Cr_Mo point defect in suspended monolayer 2H-MoS2 by HSE06 (remark: a hybrid suits the metal reservoir poorly; not checked against measurements) -> E_f(q=0), references bcc Cr and bcc Mo 1.83 eV
adatom of Se on free-standing monolayer WSe2 (2H) under 2% biaxial compression by HSE06 (remark: not checked against measurements) -> energy of formation when neutral, from solid selenium 1.45 eV, energy of formation when neutral, tungsten-rich environment 2.41 eV, energy of formation when neutral, selenium-rich environment 1.45 eV
Mn on Mo's site in free-standing monolayer 2H-MoSe2 by r2SCAN+rVV10 (remark: a lower bound, as the guest's own compounds aren't counted; not checked against measurements) -> uncharged-defect formation energy (Mo-rich, μ_Mn from bulk α-Mn) 1.67 eV, uncharged-defect formation energy (Se-rich, μ_Mn from bulk α-Mn) -0.38 eV
Sn_W point defect in suspended monolayer 2H-WS2 by r2SCAN+rVV10 (remark: a lower bound, as the guest's own compounds aren't counted; not checked against measurements) -> uncharged-defect formation energy (W-rich, μ_Sn from bulk α-Sn) 5.31 eV, uncharged-defect formation energy (S-rich, μ_Sn from bulk α-Sn) 2.77 eV